Calculated properties

[r²SCAN+rVV10] AcI3 in P-31m, spin polarisation off: formation energy = -1.73 eV per atom
[r²SCAN+rVV10] K19BaO(CN2)8F3(40-1) in Cm: surface energy = 0.38 J/m²
[HSE06] Mn3Hf(SeO3)8 in P-1 (remark: the magnetic order is undecided): net magnetic moment = 0.00 μB per atom
[r²SCAN] ZrOsTe(111) in F-43m (remark: may be polar): surface energy = 1.48 J/m²
[r²SCAN] NaCaNd3GeS4 in Cm (remark: 4f moments left out): net magnetic moment = 0.00 μB per atom
[HSE06] SrPtTe in P2_13: theoretical band gap = 0.39 eV
[r²SCAN] CsMo2O6(101) in Cmmm: surface energy = 0.54 J/m²
[r²SCAN] ordered In0.5Al0.5N in Pmc2_1: net magnetic moment = 0.00 μB per atom
[r²SCAN] Y2Co14B in P4_2/mnm: largest atomic moment = 1.99 μB, magnetisation = 1.19 T, size of the spin polarisation at Fermi level = 58 %, lead of parallel spins over the best other order = 35 meV per magnetic atom [experiment: ordered moment = 1.53 μB (for Co, site 8j1, neutron diffraction), saturation magnetisation = 1 T (293 K)]
[r²SCAN] TiNbAl2(211) in Amm2: surface energy = 2.10 J/m²
[r²SCAN] Ca6Sc15Th2HfO32(001) in Pm: surface energy = 1.03 J/m²
[r²SCAN] CaMg4O5 in R-3m: density = 3.56 g/cm³, energy above competing phases = 64 meV/atom, cohesive energy = 5.27 eV/atom
[r²SCAN] Bi2Sc3Hf4N6 in P-3m1: formation energy = -1.68 eV per atom
[r²SCAN] Sr4GeP4 in P-43n: density = 3.69 g/cm³, energy above competing phases = -35 meV/atom, cohesive energy = 3.89 eV/atom
[r²SCAN] NaBaHfSbO6(111) in P4/nmm: surface energy = 1.37 J/m²
[r²SCAN] Mg2Hf4N in P-3m1: net magnetic moment = 0.00 μB per atom